DFT results

Within HSE06 ΔSCF on r2SCAN+rVV10 geometries, a Cl atom (in Cl3H2NTa; bonded to Ta; accepting an H bond from O; one of 3 alike) of the adsorbed product of the step O-TaCl4* + NH3 → O-TaCl3(NH2)* + HCl (earlier: TaCl5 binds at O-H and loses Cl as HCl) on silanol-terminated SiO₂ (α-cristobalite, (101) face) with 4.9 single ≡Si–OH sites per nm² (at a coverage of 0.61/nm²) (remark: its lab check passed, but had no case like this; the product may have lower forms) is found to have a BE(Cl 2p3/2) relative to E_vac of the surface prior to adsorption (single-line experimental calibration) of 204.63 eV.
Within HSE06 ΔSCF on r2SCAN+rVV10 geometries, a Cl atom (bonded to 2 Hf of the surface) of reacted SiCl4 (split into Cl3Si (on Hf and O) and Cl (on Hf)) on clean (001) face of HfO₂ in the monoclinic phase (at a coverage of 0.95/nm²) (remark: its lab check passed, but had no case like this; the surface is metastable, as it has a lower form; includes a rearrangement of the slab; other products may be lower) is found to have a BE(Cl 2p3/2) relative to E_vac of the surface prior to adsorption (single-line experimental calibration) of 204.73 eV.